Simulation summary

Within r2SCAN meta-GGA, Fe2O3 (Cmcm) is found to have a shear modulus μ of 28 GPa and a Young's modulus E of 74 GPa. Experiment gives Fe2O3 (hematite, R-3c) a Young's modulus of 275 GPa. Experiment gives Fe2O3 (α-Al2O3 type (trigonal), R-3c) a shear modulus of 91.04 GPa (polycrystal, 298 K, resonance). CsCuTiSeS2 (Cmcm) was studied in r2SCAN+rVV10, where its shear modulus μ equals 26 GPa and its Young's modulus E equals 66 GPa. MgSc2Te4 (R-3m) was studied in r2SCAN+rVV10, where its shear modulus μ equals 22 GPa and its Young's modulus E equals 54 GPa. rhombohedral strontium platinum oxide (Sr₄PtO₆) (R3̄c) was studied in r2SCAN meta-GGA, where its shear modulus μ equals 55 GPa and its Young's modulus E equals 140 GPa.